Computed values

r2SCAN+D3(BJ) run on CdI2-type SiS2, Ga replacing Si, 1 in 9 finished: lattice parameter a = 3.283 angstrom, c-axis lattice parameter = 5.877 angstrom, average nearest-neighbor distance at the 6-coordinate dopant site = 2.407 angstrom, relative change in volume per atom = 1.017 %